Computed values

InGa3Sb4 (R3m), at 2 GPa / DFT-PBE (remark: without LO-TO splitting) / ω<sub>max</sub>(Γ) 217 cm-1
RhCu (P-6m2) / DFT-PBEsol / formation energy 0.1 eV atom⁻¹